Simulation summary

formula, space group, case, theory, remark, result
Al₄Co₃Ru, P4/mmm, -, MS-B86bl, -, density of states within about 0.2 eV of the Fermi level 0.301 states/eV per atom
Bi₂CdK₂Rb₂, R3̄m, +2% biaxial strain parallel to (101̄0), DFT (PBEsol), doubtful: the gap is so narrow that the bands may be inverted, electron effective mass 0.17 electron masses